{"compound": "Si-Ge bond breaking by F⁻(aq) in SiGe modeled as a SiH(GeH3)(OH)-GeH3 cluster", "system": "3 extra explicit H2O, [etchant] = 1 M, associative pathway", "method": "ωB97M-V/C-PCM//B3LYP-D4", "remark": "this method missed its lab check; the change with temperature is unreliable; ωB97M-V's barriers for Ge and SiGe are far above those from measured etch rates", "decadic logarithm of the Eyring–Polanyi rate per bond in s⁻¹ at 80 °C with etchant at 1 mol dm⁻³": 6.5}
{"compound": "Si–Sn oxidation reaction between HO2⁻ and the SiF3–SnH3 molecular cluster model of SiGeSn in aqueous solution", "system": "with 3 extra water molecules treated explicitly, 1 mol L⁻¹ etchant, oxidation via a multistep mechanism", "method": "r2SCAN-D4/SMD//B3LYP-D4", "remark": "this method missed its lab check; the change with temperature is unreliable; B3LYP-D4 and ωB97M-V disagree, so the saddle may be misplaced", "decadic logarithm of the Eyring–Polanyi rate per bond in s⁻¹ at 80 °C with etchant at 1 mol dm⁻³": 6.6}
{"compound": "the aqueous cleavage of the Si-O bond of Si(OH)3-OSi(OH)3 (a cluster model of SiO2) by water (helped by NH3)", "system": "3 further explicit waters, etchant at 1 mol/L, associative path", "method": "PBE0-D3(BJ)/SMD//B3LYP-D4", "remark": "this method missed its lab check; the change with temperature is unreliable", "decadic logarithm of the Eyring–Polanyi rate per bond in s⁻¹ at 80 °C with etchant at 1 mol dm⁻³": 3.5}
{"compound": "OH⁻-induced Si-Si cleavage in water of the SiH2-SiH2 linkage in the cyclic a-Si model cluster SiH2(SiH2)3", "system": "adduct-free direct pathway, 1 M etchant, 3 added explicit waters", "method": "PBE0-D3(BJ)/SMD//B3LYP-D4", "remark": "this method missed its lab check; the change with temperature is unreliable", "decadic logarithm of the Eyring–Polanyi rate per bond in s⁻¹ at 80 °C with etchant at 1 mol dm⁻³": 3.2}
{"compound": "SiF3-H oxidation at the Si-H bond (oxidant: H2O2, solvent: water)", "system": "with 3 extra water molecules treated explicitly, 1 mol L⁻¹ etchant, oxidation via a multistep mechanism", "method": "ωB97M-V/C-PCM//B3LYP-D4", "remark": "this method missed its lab check; the change with temperature is unreliable", "decadic logarithm of the Eyring–Polanyi rate per bond in s⁻¹ at 80 °C with etchant at 1 mol dm⁻³": -0.4}
{"compound": "the aqueous oxidation of the Si-Ge bond of Si(OSiH3)(GeH3)2-GeH3 (a cluster model of SiGe under its native oxide) by H2O2", "system": "3 further explicit waters, etchant at 1 mol/L, multistep oxidation", "method": "ωB97M-V/C-PCM//B3LYP-D4", "remark": "this method missed its lab check; the change with temperature is unreliable; ωB97M-V's barriers for Ge and SiGe are far above those from measured etch rates", "decadic logarithm of the Eyring–Polanyi rate per bond in s⁻¹ at 80 °C with etchant at 1 mol dm⁻³": -4.9}
{"compound": "the aqueous oxidation of the Si-Si bond of Si(OH)3-SiH3 (a cluster model of silicon) by HO2⁻", "system": "3 further explicit waters, etchant at 1 mol/L, multistep oxidation", "method": "DLPNO-CCSD(T)/CBS//B3LYP-D4 plus ωB97M-V/SMD solvation", "remark": "this method missed its lab check; the change with temperature is unreliable", "decadic logarithm of the Eyring–Polanyi rate per bond in s⁻¹ at 80 °C with etchant at 1 mol dm⁻³": 8.6}
{"compound": "Ge-Ge bond cleavage by HF in the germanium cluster model Ge(GeH3)3-GeH3 in water", "system": "adduct-free direct pathway, 1 M etchant, 3 added explicit waters", "method": "r2SCAN-D4/SMD//B3LYP-D4", "remark": "this method missed its lab check; the change with temperature is unreliable; ωB97M-V's barriers for Ge and SiGe are far above those from measured etch rates", "decadic logarithm of the Eyring–Polanyi rate per bond in s⁻¹ at 80 °C with etchant at 1 mol dm⁻³": -13.9}
{"compound": "wet-etch reaction in which HF in water breaks the Si-Si bond of silicon modeled as a Si(SiH3)2(OH)-SiH3 cluster", "system": "2 extra explicit H2O, [etchant] = 1 M, associative pathway", "method": "PBE0-D3(BJ)/SMD//B3LYP-D4", "remark": "this method missed its lab check; the change with temperature is unreliable", "decadic logarithm of the Eyring–Polanyi rate per bond in s⁻¹ at 80 °C with etchant at 1 mol dm⁻³": -4.8}
{"compound": "aqueous cleavage of the Si-Si bond of SiH2-SiH2 in the ring SiH2(SiH2)3 (a cluster model of amorphous silicon) by HF", "system": "3 extra explicit H2O, [etchant] = 1 M, associative pathway", "method": "LC-ωPBE-D3(BJ)/SMD//B3LYP-D4", "remark": "this method missed its lab check; the change with temperature is unreliable", "decadic logarithm of the Eyring–Polanyi rate per bond in s⁻¹ at 80 °C with etchant at 1 mol dm⁻³": -0.6}
{"compound": "H3O⁺-assisted hydrolysis of GeH2(SiH3)–OH (a cluster mimicking SiGe) at the Ge–O bond in water", "system": "3 extra explicit H2O, [etchant] = 1 M, associative pathway", "method": "ωB97M-V/C-PCM//B3LYP-D4", "remark": "this method missed its lab check; the change with temperature is unreliable", "decadic logarithm of the Eyring–Polanyi rate per bond in s⁻¹ at 80 °C with etchant at 1 mol dm⁻³": 6.6, "decadic logarithm of the Eyring–Polanyi rate per bond in s⁻¹ at 160 °C with etchant at 1 mol dm⁻³": 6.0}
{"compound": "oxidation of the Si–Si bond in the silicon cluster model Si(OH)3-SiH3 by ClO⁻ in aqueous solution", "system": "single-step oxidation in 1 M etchant, 3 extra water molecules treated explicitly", "method": "LC-ωPBE-D3(BJ)/SMD//B3LYP-D4", "remark": "this method missed its lab check; the change with temperature is unreliable", "decadic logarithm of the Eyring–Polanyi rate per bond in s⁻¹ at 80 °C with etchant at 1 mol dm⁻³": 4.8}
{"compound": "H3PO4-assisted Si-O hydrolysis step in aqueous etching of SiO2 (modeled by the Si(OSiH3)2Cl-OSiH3 cluster)", "system": "3 extra explicit H2O, [etchant] = 1 M, associative pathway", "method": "ωB97M-V/C-PCM//B3LYP-D4", "remark": "this method missed its lab check; the change with temperature is unreliable", "decadic logarithm of the Eyring–Polanyi rate per bond in s⁻¹ at 80 °C with etchant at 1 mol dm⁻³": -2.6, "decadic logarithm of the Eyring–Polanyi rate per bond in s⁻¹ at 160 °C with etchant at 1 mol dm⁻³": -1.9}
{"compound": "neutral aqueous hydrolysis of Ga(OH)2(H2O)–PH2 (a cluster mimicking GaP) at the Ga–P bond", "system": "4 extra explicit H2O, pure water, hydrolysis reaction", "method": "LC-ωPBE-D3(BJ)/SMD//B3LYP-D4", "remark": "this method missed its lab check; the change with temperature is unreliable; the metal has fewer neighbors than in many solids, so may react far more easily than its film; the metal may hold too few waters; ωB97M-V's barriers on metals are below measured ones", "common logarithm of the transition-state theory (TST) rate per bond per second in pure water at 80 °C": 3.8, "common logarithm of the transition-state theory (TST) rate per bond per second in pure water at 160 °C": 3.6}
{"compound": "Si–N bond scission by aqueous HF/HCl in the SiN_x model cluster Si(NHSiH3)2F-NHSiH3", "system": "1 M pre-complexed etchant, +3 explicit H2O, associative route", "method": "r2SCAN-D4/SMD//B3LYP-D4", "remark": "this method missed its lab check; the change with temperature is unreliable; ωB97M-V's Si-N barriers are far below those from measured etch rates", "log10 of the Eyring rate constant per bond (s⁻¹) at 80 °C and 1 M preassociated etchant": 6.4}
{"compound": "splitting of the Ge–H bond in GeH2(GeH3)–H (a cluster mimicking Ge) by molecular water under aqueous conditions", "system": "neat H₂O, direct path not via an adduct, 3 added explicit H₂O", "method": "PBE0-D3(BJ)/SMD//B3LYP-D4", "remark": "this method missed its lab check; the change with temperature is unreliable; ωB97M-V's barriers for Ge and SiGe are far above those from measured etch rates", "common logarithm of the transition-state theory (TST) rate per bond per second in pure water at 80 °C": -14.8, "common logarithm of the transition-state theory (TST) rate per bond per second in pure water at 160 °C": -11.2}